| compound | case | theory | remark | result |
|---|---|---|---|---|
| amorphous oxide with a metal composition of In:Ga:Zn = 1:3:2 | Zn atom (neighbours O at 1.94, 1.94, 1.99 and 2.15 Å; nearest metal Ga at 2.98 Å), defect-free, melt-quenched sample 8 | HSE06 ΔSCF on r2SCAN geometries | not checked against measurements; a learned potential made the glass | zinc 2p core-level binding energy minus its mean value in the film without defects 0.08 eV |
| amorphous oxide with a metal composition of In:Ga:Zn = 2:1:3 | Zn atom (neighbours O at 1.97, 2.02 and 2.04 Å; H at 1.70 Å; nearest metal Zn at 2.99 Å; 1.7 Å from the defect) at two interstitial H from a split H2 (charge 0; as one H on metal and a hydroxyl; the metals nearest to either H are Zn at 1.7 Å, Zn at 1.8 Å, Zn at 2.2 Å, In at 2.6 Å and In at 2.8 Å) | r2SCAN ΔSCF | not checked against measurements; a learned potential made the glass | zinc 2p core-level binding energy minus its mean value in the film without defects 0.17 eV |
| a-InGaZnO4 at a low density of 5.24 g/cm³ | Zn atom (with a share of the trapped electrons; neighbours O at 2.01, 2.02 and 2.03 Å; nearest metal Zn at 2.56 Å; 1.86 Å from the defect) at an O vacancy with one H 3.7 Å away (charge -1; as H on metal; the missing O was bonded to 1 In and 2 Zn; the metals nearest to the vacant site are In at 1.7 Å, Zn at 1.8 Å, Zn at 1.9 Å, Zn at 2.5 Å and Zn at 3.2 Å) | HSE06 ΔSCF on r2SCAN geometries | not checked against measurements; a learned potential made the glass; metals trap two of the electrons, and in HSE06 such forms are almost never as stable as charge +1; without the cell's charged background, about 0.2 eV higher per unit of positive charge | zinc 2p core-level binding energy minus its mean value in the film without defects 0.12 eV |
| amorphous oxide with a metal composition of In:Ga:Zn = 5:1:6 | Zn atom (neighbours O at 1.92, 1.95, 2.05 and 2.12 Å; nearest metal Zn at 2.80 Å; 2.23 Å from the defect) at interstitial H (charge +1; as a hydroxyl; nearest metals Zn at 2.2 Å, In at 2.5 Å, Zn at 2.5 Å, In at 2.5 Å and In at 2.6 Å) | HSE06 ΔSCF on r2SCAN geometries | not checked against measurements; a learned potential made the glass; without the cell's charged background, about 0.2 eV higher per unit of positive charge | zinc 2p core-level binding energy minus its mean value in the film without defects 0.42 eV |
| a-GaZnO (Ga:Zn = 1:2) | Zn atom (with a share of the trapped electrons; neighbours O at 1.96, 2.01 and 2.16 Å; nearest metal Ga at 2.61 Å; 1.9 Å from the defect) at an O vacancy holding one H (charge -1; as H on metal; the missing O was bonded to 1 Ga and 3 Zn; nearest metals Ga at 1.7 Å, Zn at 1.9 Å, Zn at 2.1 Å, Zn at 2.3 Å and Ga at 3.5 Å) | r2SCAN ΔSCF | not checked against measurements; a learned potential made the glass; metals trap two of the electrons, and in HSE06 such forms are almost never as stable as charge +1; without the cell's charged background, about 0.2 eV higher per unit of positive charge | zinc 2p core-level binding energy minus its mean value in the film without defects -0.12 eV |
| amorphous oxide with a metal composition of In:Ga:Zn = 1:1:2 | Zn atom (with a share of the trapped electrons; neighbours O at 2.03, 2.04 and 2.04 Å; nearest metal In at 2.77 Å; 2.45 Å from the defect) at interstitial H (charge -1; as a hydroxyl; nearest metals Zn at 2.4 Å, Zn at 2.4 Å, Zn at 2.5 Å, Zn at 2.8 Å and In at 2.9 Å) | r2SCAN ΔSCF | not checked against measurements; a learned potential made the glass; it may ionize in a larger cell; metals trap two of the electrons, and in HSE06 such forms are almost never as stable as charge +1; includes a lasting rearrangement of the glass; without the cell's charged background, about 0.2 eV higher per unit of positive charge | zinc 2p core-level binding energy minus its mean value in the film without defects -0.31 eV |
| a-InZnO (In:Zn = 1:1) | Zn atom (neighbours O at 2.06, 2.07, 2.09 and 2.29 Å; H at 1.74 Å; nearest metal Zn at 2.78 Å; 1.74 Å from the defect) at an O vacancy with one H 2.3 Å away (charge -1; as H on metal; the missing O was bonded to 1 In and 3 Zn; the metals nearest to the vacant site are In at 1.9 Å, Zn at 2.0 Å, Zn at 2.2 Å, Zn at 2.2 Å and In at 3.0 Å) | HSE06 ΔSCF on r2SCAN geometries | not checked against measurements; a learned potential made the glass; it may ionize in a larger cell; metals trap two of the electrons, and in HSE06 such forms are almost never as stable as charge +1; without the cell's charged background, about 0.2 eV higher per unit of positive charge | zinc 2p core-level binding energy minus its mean value in the film without defects 0.03 eV |
| a-GaZnO (Ga:Zn = 1:5) | Zn atom (neighbours O at 1.93, 1.95 and 1.97 Å; H at 1.69 Å; nearest metal Zn at 2.63 Å; 1.69 Å from the defect) at interstitial H (charge -1; as H on metal; nearest metals Zn at 1.7 Å, Zn at 2.0 Å, Zn at 2.4 Å, Zn at 2.5 Å and Zn at 2.9 Å) | LAK ΔSCF on r2SCAN geometries | not checked against measurements; a learned potential made the glass; usually not the lowest form at this charge; without the cell's charged background, about 0.2 eV higher per unit of positive charge | zinc 2p core-level binding energy minus its mean value in the film without defects -0.21 eV |
| a-InZnO (In:Zn = 1:3) | Zn atom (with a share of the trapped electrons; neighbours O at 1.92 and 1.94 Å; nearest metal Zn at 2.39 Å; 1.74 Å from the defect) at an O vacancy with one H 3.9 Å away (charge -1; as H on metal; the missing O was bonded to 1 In and 3 Zn; the metals nearest to the vacant site are Zn at 1.5 Å, Zn at 1.7 Å, Zn at 1.8 Å, Zn at 2.6 Å and Zn at 2.9 Å) | LAK ΔSCF on r2SCAN geometries | not checked against measurements; a learned potential made the glass; metals trap two of the electrons, and in HSE06 such forms are almost never as stable as charge +1; without the cell's charged background, about 0.2 eV higher per unit of positive charge | zinc 2p core-level binding energy minus its mean value in the film without defects 0.48 eV |
| amorphous SiO2 on amorphous InGaZnO4 | Zn atom (bonded to 4 O at 1.92 to 2.21 Å; 2.6 Å from the defect's centre; 6.2 Å into the amorphous InGaZnO4 from the interface) at an O vacancy with added F (charge +1; 6.4 Å into the amorphous InGaZnO4 from the interface) in a stack | HSE06 ΔSCF | atoms' shifts narrowly missed their lab check; one small model of the interface | Zn 2p CLS vs. mean BE inside defect-free a-InGaZnO4 0.17 eV |
| amorphous oxide with a metal composition of In:Ga:Zn = 1:2:1 | Zn atom (neighbours O at 1.92, 1.93 and 2.06 Å; H at 1.65 Å; nearest metal Zn at 2.92 Å; 1.65 Å from the defect) at interstitial H (charge -1; as H on metal; nearest metals Zn at 1.6 Å, Ga at 1.8 Å, Ga at 2.6 Å, Ga at 3.2 Å and In at 3.2 Å) | LAK ΔSCF on r2SCAN geometries | not checked against measurements; a learned potential made the glass; usually not the lowest form at this charge; includes a lasting rearrangement of the glass; without the cell's charged background, about 0.2 eV higher per unit of positive charge | zinc 2p core-level binding energy minus its mean value in the film without defects -0.35 eV |
| amorphous oxide with a metal composition of In:Ga:Zn = 1:1:4 | Zn atom (neighbours O at 1.97, 2.01 and 2.01 Å; H at 1.65 Å; nearest metal Zn at 2.57 Å; 1.65 Å from the defect) at an O vacancy holding one H (charge +1; as H on metal; the missing O was bonded to 1 In and 2 Zn; nearest metals Zn at 1.7 Å, Zn at 1.7 Å, Zn at 2.8 Å, In at 3.0 Å and In at 3.3 Å) | r2SCAN ΔSCF | not checked against measurements; a learned potential made the glass; includes a lasting rearrangement of the glass; without the cell's charged background, about 0.2 eV higher per unit of positive charge | zinc 2p core-level binding energy minus its mean value in the film without defects 0.23 eV |
| amorphous InGaZnO4 with an amorphous Al2O3 overlayer | Zn atom (bonded to 3 O at 1.90 to 1.92 Å; 2.7 Å from the defect's centre; 1.7 Å into the amorphous InGaZnO4 from the interface) at an O vacancy with added S (charge +6; 2.3 Å into the amorphous InGaZnO4 from the interface) in a stack | PBEsol ΔSCF on HSE06 geometries | atoms' shifts narrowly missed their lab check; one small model of the interface; includes a wider rearrangement of the stack; an unsure alignment; atoms move off their sites; the passivant doesn't stay bonded at the defect | Zn 2p BE shift vs. the same atom without the defect 1.23 eV; contribution of initial-state effects to the zinc 2p XPS shift compared with the same atom without the defect 1.38 eV; final-state relaxation contribution to the Zn 2p BE shift vs. the same atom with no defect -0.15 eV |
| ZnSe | complex formed by a N-for-Se substitution and an Al-for-Zn substitution (N_Se–Al_Zn), charge 0, atom: Zn with 1 N at 2.02 Å and 3 Se at 2.53 to 2.55 Å, 2.0 Å from the defect | HSE06 ΔSCF on r2SCAN geometries | such values missed their lab check, which had only other elements | Zn 2p core-electron binding energy shift (ΔCEBE) relative to the pristine lattice -0.12 eV |
| amorphous oxide with a metal composition of In:Ga:Zn = 1:3:6 | Zn atom (neighbours O at 2.01, 2.02 and 2.06 Å; H at 1.69 Å; nearest metal Zn at 2.88 Å; 1.69 Å from the defect) at an O vacancy holding one H (charge +1; as H on metal; the missing O was bonded to 1 Ga and 3 Zn; nearest metals Zn at 1.8 Å, Zn at 1.8 Å, Zn at 2.7 Å, Zn at 2.9 Å and Ga at 2.9 Å) | r2SCAN ΔSCF | not checked against measurements; a learned potential made the glass; includes a lasting rearrangement of the glass; without the cell's charged background, about 0.2 eV higher per unit of positive charge | zinc 2p core-level binding energy minus its mean value in the film without defects 0.43 eV |
| a-InZnO (In:Zn = 1:5) | Zn atom (neighbours O at 1.86, 1.87 and 1.97 Å; nearest metal Zn at 2.91 Å; 2.49 Å from the defect) at an O vacancy (charge +2; the missing O was bonded to 4 Zn; nearest metals Zn at 1.9 Å, Zn at 2.2 Å, Zn at 2.5 Å, Zn at 2.5 Å and Zn at 3.3 Å) | r2SCAN ΔSCF | not checked against measurements; a learned potential made the glass; without the cell's charged background, about 0.2 eV higher per unit of positive charge | zinc 2p core-level binding energy minus its mean value in the film without defects 1.11 eV |
| amorphous oxide with a metal composition of In:Ga:Zn = 2:1:1 | Zn atom (neighbours O at 1.94, 1.97, 2.01 and 2.17 Å; H at 1.85 Å; nearest metal Zn at 2.91 Å; 1.85 Å from the defect) at an O vacancy with one H 2.6 Å away (charge -1; as H on metal; the missing O was bonded to 1 In, 1 Ga and 2 Zn; the metals nearest to the vacant site are Ga at 1.6 Å, In at 1.7 Å, Zn at 2.2 Å, Zn at 2.3 Å and Zn at 3.6 Å) | r2SCAN ΔSCF | not checked against measurements; a learned potential made the glass; metals trap two of the electrons, and in HSE06 such forms are almost never as stable as charge +1; without the cell's charged background, about 0.2 eV higher per unit of positive charge | zinc 2p core-level binding energy minus its mean value in the film without defects -0.24 eV |
| a-GaZnO (Ga:Zn = 2:1) | metal with a share of the trapped electrons at an O vacancy holding one H (charge -1; with two electrons trapped on metals) | LAK ΔSCF on r2SCAN geometries | not checked against measurements; a learned potential made the glass; without the cell's charged background, about 0.2 eV higher per unit of positive charge; some sites may ionize in a larger cell; some sites include a lasting rearrangement of the glass | ΔE_B(Zn 2p) relative to the Zn average in the defect-free film (mean of 11 sites where the atom is Zn) -0.12 eV; lowest Zn 2p binding energy shift among 11 Zn sites with respect to the Zn average in the defect-free film -0.67 eV; highest zinc 2p binding-energy shift among the 11 sites occupied by zinc, with that element's mean in the defect-free film taken as zero 0.30 eV |
| amorphous Al2O3 on amorphous InGa3Zn2O8 | Zn atom (bonded to 5 O at 2.00 to 2.27 Å; bonded to the added O; 5.8 Å into the amorphous InGa3Zn2O8 from the interface) at interstitial O (charge 0; 6.4 Å into the amorphous InGa3Zn2O8 from the interface) in a stack | r2SCAN ΔSCF on HSE06 geometries | atoms' shifts narrowly missed their lab check; one small model of the interface; includes a wider rearrangement of the stack; atoms move off their sites | Zn 2p CLS vs. mean BE inside defect-free a-InGa3Zn2O8 0.21 eV |
| amorphous In3GaZn2O8 with an amorphous Al2O3 overlayer | Zn atom (bonded to 4 O at 1.93 to 2.02 Å; 3.1 Å from the defect's centre; 0.5 Å into the amorphous In3GaZn2O8 from the interface) at an O vacancy with added NH (charge +6; 0.6 Å into the amorphous In3GaZn2O8 from the interface) in a stack | HSE06 ΔSCF | atoms' shifts narrowly missed their lab check; one small model of the interface; includes a wider rearrangement of the stack; an unsure alignment; atoms move off their sites; the passivant doesn't stay bonded at the defect | Zn 2p CLS vs. mean BE inside defect-free a-In3GaZn2O8 1.90 eV |
| amorphous InGaZn4O7 with an amorphous HfO2 overlayer | Zn atom (bonded to 3 O at 1.86 to 1.91 Å; 2.9 Å from the defect's centre; 5.9 Å into the amorphous InGaZn4O7 from the interface) at an O vacancy (charge +2; 5.5 Å into the amorphous InGaZn4O7 from the interface) in a stack | HSE06 ΔSCF | atoms' shifts narrowly missed their lab check; one small model of the interface; includes a wider rearrangement of the stack | Zn 2p CLS vs. mean BE inside defect-free a-InGaZn4O7 1.18 eV |
| amorphous HfO2 on amorphous In3GaZn2O8 | Zn atom (bonded to 3 O at 1.81 to 1.94 Å; 2.4 Å from the defect's centre; 1.7 Å into the amorphous In3GaZn2O8 from the interface) at an O vacancy (charge +2; 0.1 Å into the amorphous HfO2 from the interface) in a stack | r2SCAN ΔSCF on HSE06 geometries | atoms' shifts narrowly missed their lab check; one small model of the interface; includes a wider rearrangement of the stack; atoms move off their sites | Zn 2p BE shift vs. the same atom without the defect 1.27 eV |
| amorphous oxide with a metal composition of In:Ga:Zn = 4:1:1 | Zn atom (neighbours O at 1.93, 1.98, 2.00 and 2.40 Å; H at 1.69 Å; nearest metal Ga at 2.92 Å; 1.69 Å from the defect) at interstitial H (charge -1; as H on metal; nearest metals Zn at 1.7 Å, In at 1.8 Å, Ga at 2.8 Å, In at 3.3 Å and In at 3.4 Å) | LAK ΔSCF on r2SCAN geometries | not checked against measurements; a learned potential made the glass; usually not the lowest form at this charge; without the cell's charged background, about 0.2 eV higher per unit of positive charge | zinc 2p core-level binding energy minus its mean value in the film without defects 0.34 eV |